* Cs2Na2HgAs2 (No. 166): PBEsol elastic constant C13 10.65 GPa, elastic constant C33 26.06 GPa, elastic constant C44 2.67 GPa, longitudinal speed of sound in a polycrystal 2.210 km/s
* Si7C (I-42m), at 10 GPa: MEAM (force field) volume 16.2 Å³/atom
* TiZr2Al (No. 139): PBEsol elastic Debye temperature 390.0 K
* Na2PtSe2 (No. 36), under uniaxial strain of +1.2% in the [010] direction: evGW@r2SCAN calculated smallest direct gap 2.892 eV
* Sc2ZnIn (No. 225): HSEsol volume 20.0 Å³/atom
* Pb4Ge3Sn (No. 160): PBEsol elastic constant C33 65.56 GPa, elastic constant C44 14.06 GPa, Poisson's ratio (Hill average) 0.327, longitudinal speed of sound in a polycrystal 2.883 km/s, transverse speed of sound in a polycrystal 1.462 km/s, elastic Debye temperature 152.0 K
* Ca4HgO5 (I4/m): PBEsol energy of formation -2.51 eV/atom
* BaCuAs (No. 187): r²SCAN density 6.101 g/cm³, mean distance to the nearest neighbour 2.797 Å, lattice constant a 4.315 Å, lattice constant c 4.656 Å, mean distance from the As site to its 3 nearest neighbours 2.491 Å
* NiPt5Fe2 (No. 139): EAM (force field) shear modulus (Hill average) 68.07 GPa, Young's modulus (Hill average) 186.7 GPa, highest zone-centre vibration of the computed cell 220.6 cm⁻¹, energy of mixing from Ni3Fe and Pt3Fe in the Pm-3m structure -38.14 meV/atom, Poisson's ratio (Hill average) 0.371, longitudinal speed of sound in a polycrystal 4.319 km/s
* AuCdCuZn (No. 216): WC volume 15.3 Å³/atom
* Ti4Mn (No. 87): PBEsol density of states within about 0.2 eV of the Fermi level 1.184 states/eV per atom, shear modulus (Hill average) 50.03 GPa, Young's modulus (Hill average) 133.5 GPa, elastic constant C11 202.1 GPa, elastic constant C12 103.1 GPa, elastic constant C13 82.42 GPa
* MgCdTe2 (No. 122): TPSS (remark: doubtful: it includes the strain energy of another functional's geometry) energy of formation -0.66 eV/atom
* Cs2KZrOCl5 (I4mm): r2SCAN+rVV10 volume 30.0 Å³/atom
* Ga2AlN2Sb (No. 156): r²SCAN energy of formation -0.48 eV/atom
* Ti3Si2 (No. 127): HSE06 volume 15.0 Å³/atom
* Cs2MoOF5 (No. 107), (001) biaxial strain, ε = -3.6%: PBEsol lowest optical phonon at the zone centre (negative if imaginary) 43.18 cm⁻¹